Calculated properties

When N on O's site next to Y on Zr's site in monoclinic ZrO2 (space group P21/c) (charge -1, spin 1/2, on the O site with 4 Zr at a mean 2.21 Å, about C1 symmetry, nucleus: Y with 6 O at 2.15 to 2.34 Å and 1 N at 2.46 Å, part of the defect, 2.46 Å from the atom with the most spin) is calculated with DD-PBE0 on HSE06 geometries (remark: this charge is never the stable one), the net unpaired spin inside the atomic Voronoi polyhedron is 0.032 electrons.